hexagonal TlGaSeTe (space group No. 187); optB88-vdW; E_form -0.24 eV per atom
monoclinic SrCaBi4O8 (space group No. 8); LDA (remark: doubtful: it includes the strain energy of another functional's geometry); E_form -1.98 eV per atom
monoclinic C8H4Cl2O2 (space group No. 15); r²SCAN+D3(BJ); E_form -0.17 eV per atom
rhombohedral Ti2SbBi (space group No. 166); r2SCAN; E_form -0.23 eV per atom
orthorhombic Co6Ge5Al (space group No. 65); r2SCAN; E_form -0.03 eV per atom
rhombohedral SrNiSb2O6 (space group No. 146); PBEsol; E_form -1.58 eV per atom
orthorhombic FeBi3O7 (space group No. 20); r2SCAN (remark: not the ground state); E_form -1.25 eV per atom
Ca2MgNi4In3 (space group P-4m2); SevenNet-0 (machine-learned potential) (remark: doubtful: it relaxed to a cell whose proportions differ from the given one's by over 8%); E_form -0.24 eV per atom
tetragonal ordered MgSe0.2Te0.8 (space group No. 82); PBEsol+D3; E_form -0.88 eV per atom
hexagonal Zr4N2SbS (space group No. 187); HSE06; E_form -1.50 eV per atom
BaSrGe2Se4 (space group P2/m); optB88-vdW; E_form -1.26 eV per atom
tetragonal CoNi12Au3 (space group No. 123); LDA (remark: doubtful: it includes the strain energy of another functional's geometry); E_form 0.08 eV per atom
Ru2Co3Si10 (space group R-3m); PBEsol; E_form -0.48 eV per atom
SrZrSbPO8 (space group Cm); HSE06; E_form -2.50 eV per atom
rhombohedral Zn4S2SeTe (space group No. 160); PBEsol; E_form -0.39 eV per atom
tetragonal YHf4Fe5 (space group No. 123); PET-OMat-S (machine-learned potential); E_form -0.23 eV per atom
monoclinic Y4GaInN6 (space group No. 12); PET-OMat-S (machine-learned potential); E_form -1.09 eV per atom
hexagonal UPd2Sn3 (space group No. 191); HSE06 (remark: not the ground state; doubtful: it includes the strain energy of another functional's geometry); E_form -0.43 eV per atom
Sn4P5N3 (space group R3); HSE06 (remark: doubtful: it includes the strain energy of another functional's geometry); E_form 0.26 eV per atom
cubic Ti6AgAu (space group No. 200); MS2 (remark: doubtful: it includes the strain energy of another functional's geometry); E_form -0.20 eV per atom
SrPtMnGe2 (space group I-4m2); LDA (remark: doubtful); E_form -0.53 eV per atom
rhombohedral La4Zn2Ga (space group No. 166); r²SCAN+SOC; E_form -0.31 eV per atom
tetragonal CoCu4Ag4 (space group No. 139); r²SCAN+rVV10 (remark: not the ground state; doubtful: it includes the strain energy of another functional's geometry); E_form 0.20 eV per atom
trigonal ZrW2Se8 (space group No. 164); LDA; E_form -0.16 eV per atom
hexagonal Ru3Ge (space group No. 194); r²SCAN+rVV10; E_form 0.13 eV per atom
orthorhombic NiPd3Au3Al (space group No. 21); PBEsol; E_form -0.31 eV per atom
orthorhombic Sc4In3Te (space group No. 65); TM (remark: doubtful: it includes the strain energy of another functional's geometry); E_form -0.40 eV per atom
orthorhombic TaCo2B4 (space group No. 71); r²SCAN-L; E_form -0.47 eV per atom
tetragonal La5OsSe4 (space group No. 87); PET-OMat-S (machine-learned potential); E_form -1.61 eV per atom
tetragonal Pb4CdS5 (space group No. 79); PBEsol; E_form -0.54 eV per atom
trigonal HfTaVN3 (space group No. 156); MS2; E_form -1.25 eV per atom
rhombohedral ScYAsSb (space group No. 160); HSE06; E_form -1.46 eV per atom